Within rev-vdW-DF2, PF2 adsorbate on IrSi(011) with Si termination, indexed with axes b < a < c is found to have a shortest P-Ir distance (adsorbate P, surface Ir) of 2.23 Å and a longest intra-adsorbate F-P bond length of 1.60 Å.